## WSeTe in R3m, 2D sheet, 1L nanosheet
r2SCAN+D3(BJ) results
formation energy per atom: -0.2 eV/atom

## H4MnO2Cl2 in C2/m
PBEsol results
remark: not the ground state
maximum local spin moment: 4.036 μ_B

## HfN in Fm-3m
LDA results
D(E) averaged from about 0.4 eV below to about 0.4 eV above E_F: 0.279 states/eV per atom

## VSSe in P63mc, point defect P_S, substitution level 1/8
LDA results
D(E) averaged from about 0.4 eV below to about 0.4 eV above E_F: 0.646 states/eV per atom

## SnGeSb2SeTe4 in Cm
PET-OMat-S (machine-learned potential) results
V/N: 33 Å³/atom

## C40 CrSi2, point defect V_Si[0], calculated in a cell of 27 atoms
PBEsol results
remark: doubtful: the moment doesn't fit the electron count, so bands are partly filled on this k-mesh
calculated E_LUMO − E_HOMO: 0.000 eV

## GaB6As in C2, point defect V_B[0] (site 11 of 12), calculated in a cell of 32 atoms
r2SCAN results
average outward displacement of the defect's nearest neighbors: -0.184 Å
largest displacement magnitude among host-lattice atoms: 1.099 Å

## PdLi2H4 in I4/mmm, (101) face, film 7.4 angstroms in thickness
HSE06 results
calculated minimum direct band gap: 3.409 eV

## IrCdSr3O6 in R-3c, point defect Ga_Ir, substitution level 1/4
r2SCAN results
remark: doubtful
D(E) averaged from about 0.4 eV below to about 0.4 eV above E_F: 0.231 states/eV per atom
spin polarisation of the electronic states near the Fermi level: -79.27 %

## ZrTiSi4 in Amm2, (010) surface, 9.0 Å film
RPBE results
D(E) averaged from about 0.2 eV below to about 0.2 eV above E_F: 0.488 states/eV per atom

## Sc2InGaO6 in R3, Sn substituting for Ga, 1 in 4
r2SCAN results
calculated largest spacing between adjacent energy levels near the Fermi level: 3.614 eV
calculated E_LUMO − E_HOMO: 0.000 eV

## Al2Ga2SbAs3 in Pm
PBE results
formation energy per atom: -0.3 eV/atom

## B11 AgZr, point defect Au_Ag, substitution level 1/16
r2SCAN results
D(E) averaged from about 0.4 eV below to about 0.4 eV above E_F: 0.521 states/eV per atom

## Al6Co in Immm
PET-OMat-S (machine-learned potential) results
V/N: 15 Å³/atom

## CrMo2WN4 in P-3m1
PBE results
D(E) averaged from about 0.2 eV below to about 0.2 eV above E_F: 0.462 states/eV per atom

## PbSiGe2 in P3m1
PBE results
remark: doubtful
average electron speed at the Fermi level: 4.636 10⁵ m/s

## MoGeSi in I4mm, (110) face, film 11.6 angstroms in thickness
PBE results
E_vac − E_F: 4.2 eV

## BiSb3S2Te4 in Cm, point defect S_Te[0] (site 3 of 4), 30 atoms per supercell, pure elements as reference
PET-OMAD-S+D3(BJ) (machine-learned potential) results
ΔE_f: -0.3 eV

## CoRh in R-3m, (10-10) face, film 5.3 angstroms in thickness
PBE results
average nearest-neighbor distance: 2.497 Å
film thickness measured between the outermost atomic centers: 4.483 Å
shortest interatomic contact: 2.431 Å

## dyscrasite (Ag3Sb) in Pmm2, point defect Mg_Ag (site 3 of 3), x_Mg = 8.33%
PBEsol results
D(E) averaged from about 0.4 eV below to about 0.4 eV above E_F: 0.294 states/eV per atom

## WMoSe3Te in P3m1, neutral Mo vacancy (next to 3 Se and 3 Te), 36-atom cell, from the pure elements
LDA results
remark: doubtful: it includes the strain energy of another functional's geometry
ΔE_f: 4.1 eV

## epsilon-Ag3Sn in Pmmn, (100) surface, 4.9 Å film
PBE results
γ_surf: 0.6 J/m²

## MoWS2Te2 in Cm
PET-MAD-S 1.6+D3(BJ) (machine-learned potential) results
bulk modulus B: 52 GPa

## GaReBe4 in F-43m, point defect Ge_Ga, substitution level 1/8
PET-OMat-S (machine-learned potential) results
substitution energy: 0.2 eV

## BiSb3PO4Cl in Cm
PBE results
remark: doubtful: the cell and its end members may not have kept one structure
alloy formation enthalpy from the C2/m parent compounds Bi4PO4Cl and Sb4PO4Cl: -17.85 meV/atom

## Cd3ZnCl6Br2 in P3m1
PET-MAD-S 1.6+D3(BJ) (machine-learned potential) results
bulk modulus B: 24 GPa

## NiAs-type CuSn
r2SCAN results
D(E) averaged from about 0.4 eV below to about 0.4 eV above E_F: 0.287 states/eV per atom

## Sn2Si3C2Ge3 in Cm
r2SCAN results
D(E) averaged from about 0.2 eV below to about 0.2 eV above E_F: 0.087 states/eV per atom

## 1T-NbS2 in P-3m1, under +1% of biaxial strain in the (0001) plane
GFN1-xTB (tight binding) results
remark: doubtful: it relaxed to a cell whose proportions differ from the given one's by over 8%
D(E) averaged from about 0.4 eV below to about 0.4 eV above E_F: 1.084 states/eV per atom

## ordered WS0.5Se1.5 in C2/m, 2D sheet, 1L nanosheet
PET-OMat-S+D3(BJ) (machine-learned potential) results
cleavage energy E_cl: 0.5 J/m²

## ordered Ge0.25Si0.75 in Pmn21
r2SCAN results
lattice parameter along the a axis: 3.869 Å
cell length b: 6.392 Å
lattice constant c: 6.690 Å
density: 3.149 g/cc
average nearest-neighbor distance: 2.359 Å
minimum interatomic distance excluding H atoms: 2.345 Å

## NiGe, (001) slab, ~9 Å thick, outermost Ge replaced by Si
PBEsol results
D(E) averaged from about 0.2 eV below to about 0.2 eV above E_F: 0.449 states/eV per atom